Simulation summary

According to DFT (r2SCAN), the Cd_{Ga}–S_{N} pair in α-gallium mononitride has a minimum computed energy of the pair at 3.23 Å relative to the pair at its shortest separation (total charge 0) of -0.09 eV, a minimum computed energy of the pair at 3.73 Å relative to the pair at its shortest separation (total charge 0) of 0.11 eV, a minimum computed energy of the pair at 3.74 Å relative to the pair at its shortest separation (total charge 0) of 0.17 eV and a minimum computed energy of the pair at 4.54 Å relative to the pair at its shortest separation (total charge 0) of 0.25 eV.